With DFT-r2SCAN, we obtain for C2TeY4 (No. 63) a max. atomic-sphere spin moment ms of 0.10 μB.

With r²SCAN+U+rVV10, we obtain for BiBr6LiMn (No. 163) a max. atomic-sphere spin moment ms of 4.56 μB.

With DFT-r2SCAN, we obtain for B2Na2O10TeYb2 (No. 14) a max. atomic-sphere spin moment ms of 0.94 μB and an energy difference E_non-AM − EAM between the most stable non-altermagnetic and altermagnetic orders of -1.0 meV per magnetic atom.

Calculations on Si2TiZr2 (No. 127) with DFT-r2SCAN yield a max. atomic-sphere spin moment ms of 0.78 μB and an energy difference E_non-AM − EAM between the most stable non-altermagnetic and altermagnetic orders of -55 meV per magnetic atom.